Computed values

crystal & symmetry & case & functional & remark & result \\
\hline
Hf3CuHgB5 & P-3m1, trigonal & - & r²SCAN & - & V/N 12.1 Å³/atom \\
CuGe7V8O32 & Cm, monoclinic & - & HSE06 & the magnetic order is undecided & maximum local moment m_max 0.81 Bohr magnetons; spontaneous magnetization 0.03 T; magnetic energy difference ΔE = E_other − EFM (lowest-energy other order) -6 meV per magnetic atom \\
Tl2WO4 & C2 & - & r²SCAN & - & high-frequency dielectric constant 4.05; frequency of the softest optical mode at the Brillouin-zone center 19 cm⁻¹; highest phonon frequency at Γ with the non-analytical term correction 933 cm⁻¹ \\
La2ONBr & I-4m2, tetragonal & (0 0 1) surface plane & HSE06, as a correction to r2SCAN & - & HSE06 ionization potential of the most stable surface 4.95 eV; HSE06 electron affinity 2.56 eV \\
RePt2 & P-3m1, trigonal & - & r²SCAN & - & total magnetic moment per atom 0.00 μB/atom \\
Ti4C3N & Pm-3m, cubic & - & r²SCAN & - & total magnetic moment per atom 0.00 μB/atom \\
KTaN2 & R-3m, rhombohedral & (10-14) surface plane & r2SCAN+rVV10 & - & surface energy per unit area 0.83 J m⁻² \\
Fe3Te4 & C2/c & - & r²SCAN & - & calculated bandgap energy 0.00 eV \\
Ba6Mg19Al5 & F-43m, cubic & - & r²SCAN & - & V/N 28.5 Å³/atom \\
Sr2ScO3F & P4/nmm & - & r²SCAN & - & shear modulus 50 GPa; Young's modulus 130 GPa \\
KZr2N3 & I4/mmm, tetragonal & vacancy on the N sublattice (VN) & the study of a defect (r2SCAN, against HSE06's band edges) & - & defect formation energy E_f (EF at midgap, most favorable chemical potentials) 1.60 eV \\
TiNbC2 & R-3m, rhombohedral & (10-14) surface plane & r²SCAN & - & surface energy per unit area 1.61 J m⁻² \\